Simulation summary

Task: estimate the r2SCAN result for Cl3 Fr2 I2 Na3 [Cm].
Answer: bulk modulus B0 14 GPa

Task: estimate the PBEsol result for In4PSb3 [R3m].
Answer: bulk modulus B0 47 GPa

Task: estimate the PBEsol result for Ag2 Ba1 Ga6 Sr1 [Amm2].
Answer: bulk modulus B0 59 GPa

When CsF (Fm-3m) is measured, the bulk modulus is 25 GPa.
Task: estimate the r2SCAN result for rock-salt CsF [Fm-3m].
Answer: bulk modulus B0 26 GPa

Task: estimate the PBEsol result for CrCu3 [Fm-3m] (remark: not the ground state).
Answer: bulk modulus B0 142 GPa

Task: estimate the PBEsol result for Ca2 Cu2 In1 [Immm].
Answer: bulk modulus B0 54 GPa

Q: What does MACE-MPA-0+D3(BJ) (machine-learned potential) give for As4 Ga1 In5 Sb2 [C222]?
A: The bulk modulus B0 is 53 GPa.

Task: estimate the MACE-MPA-0 (machine-learned potential) result for Cd4 Mg3 S5 Se2 [R3m].
Answer: bulk modulus B0 49 GPa

Q: What does PET-OMAD-S (machine-learned potential) give for Al3 As2 In3 P4 [P3m1]?
A: The bulk modulus B0 is 68 GPa.

Task: estimate the PBEsol result for CaNiZn [Imma].
Answer: bulk modulus B0 77 GPa

Task: estimate the PBEsol result for ZrIr5P [P4/mmm].
Answer: bulk modulus B0 298 GPa

Task: estimate the PBEsol result for Ta3 V2 [R-3m].
Answer: bulk modulus B0 201 GPa

Task: estimate the PBEsol result for Au1 Hf1 In1 [F-43m].
Answer: bulk modulus B0 127 GPa

Task: estimate the MACE-MPA-0 (machine-learned potential) result for Al3 Ga2 Rh1 [Immm].
Answer: bulk modulus B0 88 GPa

Q: What does HISS give for Al2 Ba2 Ge1 Si1 Zn4 [Amm2]?
A: The bulk modulus B0 is 58 GPa.

Task: estimate the SOGGA11 result for B1 Nb1 O4 [F-43m].
Answer: bulk modulus B0 134 GPa